Compound  Symmetry  Case  Method  Remark  Calculated VBM–CBM gap [eV]
Sc8Pt4Cu2ZnCd  P2/m  -  HISS  -  0.00
Co2RhAl4  R-3m  -  hybrid DFT (HSE06)  -  0.00
CuAgIn2S3Te  Cm  -  DFT (PBEsol)  -  0.00
CsScH2P2O8  P2_1/c  uniaxial strain ε = +3% along [100]  hybrid DFT (HSE06)  -  7.00
La7YO12  Pm  at 12 GPa  TPSS  -  2.25
MgTiIrAl  F-43m  -  N12  -  0.92
monoclinic benzene (C6H6)  P21/c  -  mTASK  -  5.80
Mg3Hg3Se2Te4  P3m1  -  DFT-LDA  doubtful: the gap is so narrow that the bands may be crossed or inverted  0.13
Sb3GaN4  P3m1  at the lattice parameters of In3GaN4  DFT (r2SCAN)  -  0.00
IrNi5  P-62m  +1.5% biaxial strain in the (0001) plane, other dimensions held  hybrid DFT (HSE06)  -  0.00
elpasolite Cs2KGaF6  -  uniaxial strain ε = +2% along [001]  LAK  -  7.02
SrPb2Te3  P-3m1  -  MS2  -  1.29